r²SCAN predicts that an O vacancy holding one H (charge 0; as H on metal; the missing O was bonded to 3 In; nearest metals In at 2.3 Å, In at 2.3 Å, In at 3.0 Å, Zn at 3.2 Å and Ga at 3.2 Å) in low-density non-crystalline InGaZnO4 (mass density 4.75 g/cm³) (remark: not checked against measurements; a learned potential made the glass; this form is never the stable one in HSE06) has an In, Ga and H hyperfine-induced ESR width (SD of the full spectrum about its centre) of 562.5 mT, a square root of the second central moment of the full EPR spectrum due to In, Ga and H hyperfine interactions without the nucleus contributing most of 13.5 mT and a fractional spin participation ratio in a supercell of approximately 170 atoms of 0.030.